TaNb3As2Sb2 (Cm) was studied in PET-OMAD-S (machine-learned potential), where its cell volume per atom equals 19.0 Å³/atom.